DFT results

iron(II) molybdate (P2/c) by r2SCAN+U → net spin moment 0.0 μ_B/atom
La$_{3}$AuO$_{4}$ (P4/mmm) by r2SCAN → net spin moment 0.0 μ_B/atom
NaAlCr$_{4}$Te$_{8}$ (F-43m) by r2SCAN → net spin moment 0.9 μ_B/atom
Ra$_{2}$PdHO$_{2}$ (Immm) by r2SCAN+rVV10 → net spin moment 0.0 μ_B/atom
Hf$_{6}$Co$_{16}$Ga$_{7}$ (Fm-3m) by r2SCAN → net spin moment 0.0 μ_B/atom
Nb$_{11}$Mo$_{6}$ReO$_{48}$ (P1) by HSE06 → net spin moment 0.0 μ_B/atom
Ag$_{5}$Sb (Pmmn) by r2SCAN → net spin moment 0.0 μ_B/atom
Ni$_{5}$AlPb$_{2}$ (I4/mmm) by r2SCAN (remark: the magnetic order is undecided) → net spin moment 0.0 μ_B/atom
Cu3SbSe4 (I-42m) by r2SCAN+rVV10 → net spin moment 0.0 μ_B/atom
YIr$_{2}$ (P6$_{3}$/mmc) by r2SCAN → net spin moment 0.0 μ_B/atom
Sr7PbS8 (P4/mmm) by r2SCAN+rVV10 → net spin moment 0.0 μ_B/atom
Y2Pd2O5 (P42/m) by r2SCAN → net spin moment 0.0 μ_B/atom
Bi$_{2}$Te$_{2}$S (P-3c1) by rev-vdW-DF2 → net spin moment 0.0 μ_B/atom
Rb2InI3F2 (P4/mmm) by r2SCAN+rVV10 → net spin moment 0.0 μ_B/atom
La$_{6}$Bi$_{8}$O$_{21}$ (C2/m) by r2SCAN → net spin moment 0.0 μ_B/atom
Ca$_{7}$SnNb$_{8}$F$_{48}$ (Cm) by r2SCANh (remark: the magnetic order is undecided) → net spin moment 0.1 μ_B/atom